First-principles data

monoclinic ZrO2 [P21/c], F on O's site next to Sr on Zr's site, charge 0, spin 1/2, on the O site with 3 Zr at a mean 2.09 Å, about C1 symmetry, nucleus: Zr with 7 O at 2.03 to 2.44 Å, 2.05 Å from the atom with the most spin; PBEsol on HSE06 geometries (remark: this charge is never the stable one; the isotropic part lacks core polarization); ⁹¹Zr dipolar hyperfine term T (A∥ = a_iso + 2T) 0.64 MHz